formula	system	theory	remark	energy with respect to surface-adsorbed N [eV]
subsurface N interstitial in Mo(111)	least strongly bound atom of the N adlayer (5.8 nm⁻², 3 per cell), lowest-energy site at a depth of 2.15 to 4.3 Å, other adatoms remaining on the surface	RPBE on rescaled rev-vdW-DF2 geometries	the same calculation in rev-vdW-DF2 missed its lab check on pure metals	1.51
subsurface interstitial N under the Al-terminated NiAl(100) surface	1.5 N atoms/nm², most stable site 2.15 to 4.3 Å deep	RPBE on rescaled rev-vdW-DF2 geometries	the same calculation in rev-vdW-DF2 missed its lab check on pure metals	2.71
subsurface N interstitial in W(110)	10.5 N/nm² adlayer (6 per cell), weakest-bound atom placed in its most stable position at most 2.15 Å beneath the surface, all others adsorbed	r2SCAN+rVV10 on rescaled rev-vdW-DF2 geometries	the same calculation in rev-vdW-DF2 missed its lab check on pure metals	0.67
subsurface interstitial N under the Ru(10-11) surface	the most weakly bound atom of an adsorbed layer of 4.5 N atoms/nm² (3 per cell), with the others left on the surface, most stable site 2.15 to 4.3 Å deep	BEEF-vdW on rescaled rev-vdW-DF2 geometries	the same calculation in rev-vdW-DF2 missed its lab check on pure metals	2.45
subsurface N interstitial in Cu(111)	9.9 N/nm² adlayer (5 per cell), weakest-bound atom placed in its most stable position at most 2.15 Å beneath the surface, all others adsorbed	rev-vdW-DF2	this method missed its lab check on pure metals; the layer reconstructs the surface, and other reconstructions may be lower; metastable, as a structure with a displaced host atom lies over 1 eV lower; reference state: metastable, as a structure with two adatoms bonded lies lower	-0.87
nitrogen interstitial in the subsurface region of NbSi2(10-12) (Si-terminated)	least strongly bound atom of the N adlayer (4.9 nm⁻², 5 per cell), lowest-energy site at a depth of 2.15 to 4.3 Å, other adatoms remaining on the surface	BEEF-vdW on rescaled rev-vdW-DF2 geometries	the same calculation in rev-vdW-DF2 missed its lab check on pure metals	1.67